## fourth transition state in the aqueous oxidation of the In-P bond of In(OH)2(H2O)-PH2 (a cluster model of InP) by H2O2, 1 further explicit water, etchant at 1 mol/L, multistep oxidation; at this point: In-P breaks
ωB97M-V/SMD//B3LYP-D4 results
Wiberg bond index of the In–P bond to the leaving group: 0.22
partial charge on the central In from IAO population analysis: 1.52 e
IAO charge on the leaving P: 0.60 e